Calculated properties

| Crystal | Symmetry | Functional | Lowest plasma frequency ωp along any direction [eV] | Maximum plasma frequency over all directions [eV] | Plasma energy along the a direction [eV] | ωp (E ∥ b) [eV] | Plasma frequency along the c axis [eV] | Square root of the Fermi-surface average of v_F² [10⁵ m/s] |
|---|---|---|---|---|---|---|---|---|
| Ti5Mg4N9 | C2/m | DFT-r2SCAN | 2.05 | 3.37 | 2.14 | 3.37 | 2.21 | 4.16 |